Within B2GP-PLYP-D3(BJ)//ωB97X-D3(BJ), the gas-phase dissociative electron attachment e⁻ + AlCl(SMe) → Al(SMe)⁻ + Cl (remark: not checked against measurements) is found to have a thermochemical threshold at 0 K of 3.02 eV.